First-principles data

α-quartz silicon dioxide in P3₂21, no. 154, (C_O + Cuᵢ) complex, in its lowest form at each charge | DFT-r2SCAN (remark: the supercell may bias an open shell's anisotropy; not checked against measurements) | slope of the defect formation energy versus biaxial strain in the (001) plane (tensile positive) for charge state 0 -116 meV/% | dE_f/dε for uniaxial stress ∥ [100] (ε > 0 in tension, q = 0, min. over orientations) -67 meV/% | highest slope of formation energy vs. tensile strain among defect orientations, uniaxial stress along [100], charge 0 -39 meV/%
gallium on the hafnium site near the interface of a-HfO₂ on a-InGaZn₄O₇, 0.4 Å into the amorphous HfO2 from interface 2, at a site bonded to 7 O | DFT-HSE06 (remark: one site in one model; a metastable level; involves a charge at which the stack's own anions bond to each other; this method missed its lab check; includes rebonding) | ΔQ (+1/0) 13.4 amu^½ Å